DFT results

Crystal  Case  Method  Remark  Oxygen K-edge photoabsorption onset (defined by σ reaching 0.25 Mb) [eV]  Centroid energy of the O K-edge absorption spectrum between 528 and 548 eV [eV]  E_peak (O K-edge XAS, peak 1 of 3) [eV]  Position of the 2nd of 3 oxygen K-edge absorption peaks [eV]  O K-edge XANES peak position (peak 3 of 3) [eV]
amorphous InGaZnO4  O atom (neighbours Ga at 1.91 Å (which has 5 O), Zn at 2.01 Å (5 O), In at 2.08 Å (4 O); 2.61 Å from the defect) at an O vacancy (charge 0; the missing O was bonded to 2 In, 1 Ga and 1 Zn; nearest metals In at 1.8 Å, Zn at 1.9 Å, Ga at 2.2 Å, In at 2.7 Å and Zn at 3.2 Å), 1 eV broadening, energy scale calibrated to ZnO's measured peak  r2SCAN with half a core hole  such values missed their lab check; a learned potential made the glass  531.06  538.61  534.2  540.3  545.1